crystal	space group	system	method	result
MgScGaO$_{4}$	R3m, rhombohedral	biaxially strained by +1.5% in the (0001) plane	DFT (r2SCAN)	electron effective mass 0.44 m_0
Au$_{2}$In$_{2}$Bi	P3m1, trigonal	-	DFT (r2SCAN)	calculated E$_{g}$ 0.00 eV